Computed values

compound; functional; remark; result
a single Pb adatom on bare β-Mo2N(001); rev-vdW-DF2; the same calculation in r2SCAN+rVV10 missed its lab check on metal adatoms; adatom binding energy relative to the free atom (negative = bound) -3.897 eV
isolated Pt adatom at a close-packed step of the Pt(100) surface; RPBE; -; relative energy of the lower-edge step site (terrace = 0) -0.058 eV